Computed values

Formula  Space group  System  Functional  Result
TiSiN$_2$O  Cc, monoclinic  in the GeSiN$_2$O lattice  PBEsol  computed energy band gap 2.65 eV
Zr$_3$TiO$_8$  Amm2, orthorhombic  -0.5% uniaxial strain parallel to [100]  PBE  volume per atom 11.2 Å³/atom